Calculated properties

Calculations on a freestanding (001) thin film (t = 1.17 nm) of TaAs (space group I4<sub>1</sub>md) (asymmetric slab of 8 atomic layers, Ta-terminated top surface) with PBEsol on rescaled r²SCAN geometries (remark: a lower magnetic state may have been missed) yield a density of states at the Fermi level of 0.561 states/(eV atom). Calculations on a freestanding (100) thin film (t = 2.37 nm) of Mo (space group Im-3m) (15 ML thick) with RPBE on rescaled r²SCAN geometries yield a density of states at the Fermi level of 0.673 states/(eV atom). With RPBE on rescaled r²SCAN geometries, we obtain for a freestanding (110) thin film (t = 1.05 nm) of RuAl (space group Pm-3m) (slab of 5 atomic layers, ordered Cl adlayer (7.9 atoms/nm²) on the top surface) (remark: functionals differ widely on its moments) a N(E<sub>F</sub>) per atom of the conductor of 1.07 states/(eV atom). With PBEsol on rescaled r²SCAN geometries, we obtain for a freestanding (110) thin film (t = 1.21 nm) of NiAl (space group Pm-3m) (6 ML thick) a density of states at the Fermi level of 0.442 states/(eV atom). With PBEsol + non-self-consistent spin-orbit coupling on rescaled r²SCAN geometries, we obtain for a freestanding (110) thin film (t = 1.87 nm) of Ta (space group Im-3m) (8 ML thick) a density of states at the Fermi level of 1.27 states/(eV atom). Calculations on randomly placed Al atoms on Cu sites in Cu (space group Fm-3m) (2.9 per 100 lattice sites) with r²SCAN on PBEsol geometries yield a density of states at the Fermi level of 0.28 states/(eV atom). With r²SCAN on PBEsol geometries, we obtain for vacancies created by randomly removing Nb atoms in Al<sub>3</sub>Nb (space group I4/mmm) (D0_22 phase, defects on 25% of Nb sites, or 6.2 per 100 total sites) a density of states at the Fermi level of 0.25 states/(eV atom). Calculations on the amorphous phase of Ir<sub>65</sub>P<sub>35</sub> (from a melt-quench simulation) with r²SCAN on PBEsol geometries (remark: a learned potential made the glass) yield a density of states at the Fermi level of 0.53 states/(eV atom). Calculations on a freestanding [001]-oriented nanowire, 0.59 nm in diameter, of Mo<sub>2</sub>N (space group I4<sub>1</sub>/amd) (Mo<sub>12</sub>N<sub>6</sub> per period, 18 atoms in total) with PBEsol + non-self-consistent spin-orbit coupling on rescaled r²SCAN geometries yield a smearing-broadened DOS(E<sub>F</sub>) for an in-gap Fermi level of 0.0879 states/(eV atom). Calculations on Si randomly substituted for Hf in Hf<sub>2</sub>Si (space group I4/mcm) (c = 6.2/100 per lattice site, or 9% relative to Hf sites only) with GGA-PBEsol yield a density of states at the Fermi level of 0.42 states/(eV atom). Calculations on a freestanding (110) thin film (t = 1.48 nm) of IrAl (space group Pm-3m) (7 ML thick) with r²SCAN yield a density of states at the Fermi level of 0.236 states/(eV atom). Calculations on a freestanding (001) thin film (t = 1.17 nm) of MoSi<sub>2</sub> (space group I4/mmm) (9 atomic layers thick, terminated on each side by Si 1.29 Å above the next Mo plane before relaxation, ordered top-side F adsorption at 9.7×10¹⁴ atoms/cm²) with PBEsol on rescaled r²SCAN geometries yield a N(E<sub>F</sub>) per atom of the conductor of 0.317 states/(eV atom).